| Formula | Space group | System | Method | Remark | Result |
|---|---|---|---|---|---|
| gas-phase protolysis MoOCl4 + (CH3)3CNH2 → MoO((CH3)3CNH)Cl3 + HCl | - | - | PW6B95-D3(BJ)//ωB97X-D3(BJ) | the same calculation in ωB97M-V missed its lab check on transition metals' reaction enthalpies | enthalpy of reaction at 298 K -30.3 kJ/mol |
| clean monoclinic HfO₂(1̄11) surface | - | N atom (in C2H6N; bonded to 2 C, and to 2 Hf of the surface) of the adsorbed product of the step SiMe3(NMe2) → SiMe3* + NMe2*, adsorption density 0.76 nm⁻² | r²SCAN+rVV10 | the product may have lower forms | distance from N to its nearest bonded C neighbour 1.47 Å; distance from N to its farthest bonded C neighbor 1.48 Å; minimum adsorbate–substrate bond length d(N–Hf) 2.25 Å; d_max(N–Hf_surf) 2.57 Å; Δz above the uppermost heavy atom of the adsorbate-free surface 0.6 Å |
| YCo2Si2 | I4/mmm | - | TASK | not checked against measurements | AFS (sum of spin-up and spin-down) 21.1 Å⁻²; mean Fermi velocity vF 5.25 ×10⁵ m/s; density of states at the Fermi level 0.414 states/(eV atom) |
| otherwise clean Si(001) 2×1 surface with one Sn atom in the nearest equivalent outermost-layer site not bonded to the site | - | reaction Cl* + H* → HCl(g) (recombinative desorption) at neighbouring atoms of two dimers in one row (Si-Cl and Si-H), 2.36 nm² supercell | r²SCAN+rVV10 | this method missed its lab check on barriers; a state with two lone dangling bonds may have a lower, spin-polarized form; the saddle may be that of another motion | barrier height 2.45 eV; reverse activation energy from the adsorbed products 0.08 eV; overall activation energy, largest rise from any state to a later one, with desorption included 2.76 eV |
| a regular Al-O bond near the interface of Al2O3 on Al0.25Ga0.75N(0001) | - | 1.6 Å into the amorphous Al2O3 from interface 1, the Ga face, (0001), of Al0.25Ga0.75N against Al2O3, total charge 0, reaction: among the atoms of Al-O + H2O, a step that breaks Ga-O, O-Al, O-Al, Al-O and O-H and forms Ga-O, Al-O, O-H, O-Al, Al-O, Al-O and Al-O | r²SCAN+rVV10 + transition-state theory with a kT/h prefactor | one path at one site in one model; a more direct path may be much lower; more than one step, with one saddle converged; not checked against measurements | decadic logarithm of the forward rate constant in 1/s, corrected for zero-point energy, at 125 °C 5.4; decadic logarithm of the forward rate constant in 1/s, corrected for zero-point energy, at 400 °C 8.7; decadic logarithm of the ZPVE-corrected rate constant of the reverse reaction in s⁻¹ at 125 °C -3.2; decadic logarithm of the ZPVE-corrected rate constant of the reverse reaction in s⁻¹ at 400 °C 3.6 |
| neutral Y atom interacting with a neutral Tl atom in vacuum | - | spin treatment: unrestricted, state: lowest found | scalar-relativistic Hartree-Fock | unlike r2SCAN's | net number of unpaired spins at a separation of 0.35 Å 2; net number of unpaired spins at a separation of 0.4 Å 6; net number of unpaired spins at a separation of 1.1 Å 2; net number of unpaired spins at a separation of 1.2 Å 4; net number of unpaired spins at a separation of 1.3 Å 4; net number of unpaired spins at a separation of 1.4 Å 4 |
| amorphous-phase HfSiO₄ | - | reaction Si-O + H2O → Si-OH + H-O of one molecule with one Si-O bond, scission of a representative 1.62 Å bond, with 4 O around the attacked silicon and 2 Si subtending 133° at the leaving oxygen | transition-state theory on r²SCAN+rVV10 | not checked against measurements; a learned potential made the glass; may be several orders of magnitude too high; the search is unsure in glasses with a metal; no tunnelling or back reaction | common logarithm of the rate constant in s⁻¹ at T = 25 °C, given a molecule neighboring the bond -17.1; common logarithm of the rate per bond in s⁻¹ at sorption equilibrium with 1 bar of gas at 25 °C -17.9 |
| wz-GaN:Ca,Hf with 8.33% Ca and 8.33% Hf as percentages of all cation sites | - | fully relaxed, single Ga₄₀Ca₄Hf₄N₄₈ SQS | LDA | the same calculation in r2SCAN+rVV10 missed its lab check | electronic dielectric constant in the basal plane 6.00; ε∞,∥ 6.20 |
| surface reaction cyclo[CH(O)CHCHCHCH](ads) → Cp(ads) + O(ads) on Mo(110) | - | - | r²SCAN+rVV10//rev-vdW-DF2 | not checked against measurements | reaction energy relative to isolated adsorbed species, without coadsorbate interactions -1.73 eV |
| Cu-decorated (202̄1)[12̄10] symmetric tilt grain boundary in hcp Ru | - | solute concentration per unit boundary area: 1.39 nm⁻² | RPBE | the same calculation in r2SCAN missed its lab check | segregation energy at the most stable site, relative to the most stable site in bulk Ru (negative = bound) -0.56 eV |
| silicon carbide | No. 216 | slip by 1/6[112̄] on the (111) plane, slip between the narrowly spaced planes (glide set), biaxial in-plane strain of +2% | r²SCAN | - | Burgers vector magnitude of the slip 1.814 Å |
| α-gallium oxide | No. 167 | Bi incorporated on the Ga sublattice (Bi_{Ga}), under the most favourable growth conditions for the dopant, Δμ_Bi = -1.81 eV and Δμ_Ga = -3.53 eV relative to the elemental phases | r²SCAN with HSE06 band edges | not checked against measurements | charge-state +2 formation energy (EF at the VB maximum) -2.16 eV; charge-state +1 formation energy (EF at the VB maximum) 0.08 eV; charge-state 0 formation energy (EF at the VB maximum) 2.54 eV; defect formation energy E^f for a mid-gap Fermi level 2.40 eV |